Computed values

HSE06 (relaxed in HSE06) run on H at an interstitial site in amorphous In-Ga-Zn oxide (In:Ga:Zn = 1:3:2 at. ratio) (remark: a learned potential made the glass; not checked against measurements; in r2SCAN it would probably ionise first at some sites; a larger cell would probably lower r2SCAN's barrier at some sites) finished: site-to-site spread (SD) of the lowest single-jump barrier, metal-site H to OH, q = -1 = 0.32 eV
HISS run on H_i in amorphous InGaZnO4 generated with a cooling rate of 270 K/ps (remark: a learned potential made the glass; not checked against measurements; only 14 of 32 sites gave a value; in r2SCAN it would probably ionise first at some sites; a larger cell would probably lower r2SCAN's barrier at some sites) finished: site-to-site spread (SD) of the lowest single-jump barrier, metal-site H to OH, q = -1 = 0.51 eV
HISS run on interstitial H in amorphous In-Ga-Zn oxide (In:Ga:Zn = 1:1:4) (remark: a learned potential made the glass; not checked against measurements) finished: inter-site standard deviation of the lowest single-step proton migration barrier between O atoms, charge +1 = 0.28 eV
DD-PBE0 run on a-In-Ga-O (In:Ga = 1:2) containing an H_i defect (remark: a learned potential made the glass; not checked against measurements; in r2SCAN it would probably ionise first at some sites; a larger cell would probably lower r2SCAN's barrier at most sites) finished: site-to-site spread (SD) of the lowest single-jump barrier, metal-site H to OH, q = -1 = 0.50 eV
r²SCAN run on H-occupied O vacancy in amorphous Ga-Zn oxide with Ga:Zn = 5:1 (remark: a learned potential made the glass; not checked against measurements) finished: site-to-site spread (SD) of the lowest single-jump barrier, metal-site H to OH, q = +1 = 0.26 eV, σ of the lowest single-hop Em over sites (H transfer from metal to metal, charge +1) = 0.53 eV
HISS run on an O vacancy in amorphous In-Zn oxide (In:Zn = 1:2) (remark: a learned potential made the glass; not checked against measurements; only 12 of 28 sites gave a value; in r2SCAN it would probably ionise first at most sites; a larger cell would probably lower r2SCAN's barrier at most sites) finished: standard deviation among sites of the lowest single-hop migration barrier of the vacancy, charge state 0 = 0.86 eV
HISS run on O-site vacancy in amorphous quaternary In–Ga–Zn–O, In:Ga:Zn = 2:1:3 (remark: a learned potential made the glass; not checked against measurements) finished: standard deviation among sites of the lowest single-hop migration barrier of the vacancy, charge state +2 = 0.37 eV
DD-PBE0 run on V_O defect in amorphous In-Zn oxide, In/Zn = 1/5 (remark: a learned potential made the glass; not checked against measurements; only 5 of 24 sites gave a value; in r2SCAN it would probably ionise first at most sites; a larger cell would probably lower r2SCAN's barrier at most sites) finished: standard deviation among sites of the lowest single-hop migration barrier of the vacancy, charge state 0 = 0.57 eV
HSE06 (relaxed in HSE06) run on interstitial H in amorphous In-Ga-Zn oxide (In:Ga:Zn = 1:3:6) (remark: a learned potential made the glass; not checked against measurements; in r2SCAN it would probably ionise first at some sites) finished: σ of the lowest single-hop Em over sites (H transfer from metal to metal, charge -1) = 0.39 eV
r²SCAN run on H at an interstitial site in amorphous In-Ga-Zn oxide (In:Ga:Zn = 4:1:1 at. ratio) (remark: a learned potential made the glass; not checked against measurements) finished: inter-site standard deviation of the lowest single-step proton migration barrier between O atoms, charge +1 = 0.16 eV
HSE06 (relaxed in HSE06) run on two H at a single O vacancy site in amorphous In Ga Zn oxide with In, Ga and Zn in the atomic ratio 5:1:6 (remark: a learned potential made the glass; not checked against measurements) finished: σ of the lowest single-hop Em over sites (H transfer from metal to metal, charge 0) = 0.48 eV
HSE06 (relaxed in HSE06) run on V_O defect in amorphous Ga-Zn oxide, Ga/Zn = 1/1 (remark: a learned potential made the glass; not checked against measurements) finished: standard deviation among sites of the lowest single-hop migration barrier of the vacancy, charge state +2 = 0.38 eV